CuAu-ordered In0.5Al0.5As, pressurized to 2 GPa by GLLB-SC -> electron effective mass m* 0.10 m_0